{"formula": "InGaZnO4 with an amorphous structure", "case": "Zn atom (bonded to 5 O; 1.93 Å from the defect) at an O vacancy (charge +2; the missing O was bonded to 1 Ga and 2 Zn; nearest metals Zn at 1.9 Å, Ga at 2.1 Å, Zn at 2.6 Å, Zn at 2.8 Å and Zn at 3.3 Å)", "xc": "LAK on r2SCAN geometries", "remark": "such values missed their lab check; a learned potential made the glass", "nuclear quadrupole coupling constant C_Q of ⁶⁷Zn [MHz]": 19.4}